- bare a-InGaZnO₄, surface Zn atom (bonded to 3 O, and to F of the adsorbate; 1.8 Å below the adsorbate-free surface's top heavy atom) beside intact adsorbed ClF3, coverage 0.86 per nm²: r2SCAN ΔSCF on r2SCAN+rVV10 geometries (remark: its lab check passed, but had no case like this; one small patch, and a learned potential made the glass; partly dissociated, with a bond stretched by over 18%; its calibration, in a metal, may not carry over; at best metastable, as a reacted form is lower) core-level Zn 2p3/2 binding energy (from the vacuum level of the adsorbate-free surface, calibrated to one measured line) 1027.67 eV
- (0001)-oriented wurtzite-phase ZnO, surface-hydroxylated to 5.6 bridging OH groups/nm², surface Zn atom (bonded to 4 O; 1.3 Å below the adsorbate-free surface's top heavy atom; one of 2 alike) beside reacted HBr (split into Br (on Zn) and H (on O)), coverage 0.92 per nm²: PBEsol ΔSCF on r2SCAN+rVV10 geometries (remark: its lab check passed, but had no case like this; the slab has an unscreened polarization field; the slab's own field lowers the top's lines by roughly 0.2 eV against the substrate's; its calibration, in a metal, may not carry over; other products may be lower) core-level Zn 2p3/2 binding energy (from the vacuum level of the adsorbate-free surface, calibrated to one measured line) 1024.51 eV